We ran GGA-PBE on a neutral Al vacancy (4-fold site) in LuAlO3 (space group Cm) (30-atom cell) and found that its mean outward shift of the defect site's first shell of neighbours is 0.291 Å and its largest shift of a host atom is 0.397 Å.
We ran GGA-PBE on Ru_Se^{×} in RuSeTe (space group Pmn21) (supercell of 24 atoms) and found that its mean outward shift of the defect site's first shell of neighbours is -0.084 Å and its largest shift of a host atom is 0.114 Å.
We ran GGA-PBE on V_Si^{×} (site 1 of 5) in ordered Ge0.125Si0.875 (space group Amm2) (supercell of 32 atoms) and found that its mean outward shift of the defect site's first shell of neighbours is -0.145 Å and its largest shift of a host atom is 0.402 Å.
We ran PBE+D3(BJ) on V_O^{×} (next to 3 Sn and 1 Zn) in MgSn3Zn2O6 (space group Pm) (supercell of 24 atoms) and found that its mean outward shift of the defect site's first shell of neighbours is 0.122 Å and its largest shift of a host atom is 0.308 Å.
We ran GGA-PBEsol on V_Ru^{×} in Ru2CoAl3 (space group Cmmm) (supercell of 24 atoms) and found that its mean outward shift of the defect site's first shell of neighbours is -0.012 Å and its largest shift of a host atom is 0.040 Å.
When V_Nb^{×} (site 1 of 2) in ordered Ta0.25Nb0.75C (space group P-6m2) (supercell of 32 atoms) is calculated with GGA-PBEsol, the mean outward shift of the defect site's first shell of neighbours is 0.047 Å and the largest shift of a host atom is 0.099 Å.
When V_O^{×} (3-fold site) in ordered Zr0.75Ti0.25O2 (space group I-42m) (supercell of 24 atoms) is calculated with GGA-PBEsol, the mean outward shift of the defect site's first shell of neighbours is -0.020 Å and the largest shift of a host atom is 0.169 Å.
We ran GGA-PBE on V_Cl^{×} in rock salt NaCl (supercell of 32 atoms) and found that its mean outward shift of the defect site's first shell of neighbours is 0.035 Å and its largest shift of a host atom is 0.035 Å.